Simulation summary

Calculations on Ra2ZrO4 (I4/mmm) with GGA-PBEsol yield an elastic constant C13 of 64.84 GPa, an elastic constant C33 of 175.1 GPa, an elastic constant C44 of 35.02 GPa, a ν_VRH of 0.296, a v_L (polycrystal) of 4.636 km/s and an aggregate shear-wave velocity V_S of 2.493 km/s. Calculations on TiFe₂Co₅ intermetallic (I4/mmm) with GGA-PBEsol yield an elastic constant C13 of 208.4 GPa, an elastic constant C33 of 249.4 GPa, an elastic constant C44 of 134.9 GPa, a largest on-site spin moment of 2.669 μB, a ν_VRH of 0.348 and a v_L (polycrystal) of 6.153 km/s. Calculations on Ni8Al (I4/mmm) with GGA-PBEsol yield an elastic constant C13 of 178.6 GPa, an elastic constant C33 of 297.4 GPa, an elastic constant C44 of 142.9 GPa, a largest on-site spin moment of 0.413 μB, a ν_VRH of 0.301 and a v_L (polycrystal) of 6.381 km/s. With rVV10, we obtain for Mg2Ga2S2Se3 (P-3m1) an elastic constant C13 of 16.49 GPa, an elastic constant C33 of 62.23 GPa, an elastic constant C44 of 13.60 GPa and a ν_VRH of 0.274. Calculations on Hf3S4Se2 (P31m) with rVV10 yield an elastic constant C13 of 10.84 GPa, an elastic constant C33 of 41.76 GPa, an elastic constant C44 of 10.12 GPa and a ν_VRH of 0.235. With GGA-PBEsol, we obtain for RuPtNi2 (I-4m2) an elastic constant C13 of 215.6 GPa, an elastic constant C33 of 425.3 GPa, an elastic constant C44 of 159.7 GPa, a ν_VRH of 0.308, a v_L (polycrystal) of 5.630 km/s and an aggregate shear-wave velocity V_S of 2.967 km/s. With GGA-PBEsol, we obtain for Fe8Al3 (R-3m) an elastic constant C13 of 75.89 GPa, an elastic constant C33 of 380.9 GPa, an elastic constant C44 of 72.30 GPa, a largest on-site spin moment of 2.353 μB, a ν_VRH of 0.295 and a v_L (polycrystal) of 6.433 km/s. With GGA-PBEsol, we obtain for the calcium manganese iridium germanide CaMnIrGe₂ (I-4m2) an elastic constant C13 of 81.95 GPa, an elastic constant C33 of 183.3 GPa, an elastic constant C44 of 62.27 GPa, a largest on-site spin moment of 2.644 μB and a ν_VRH of 0.279.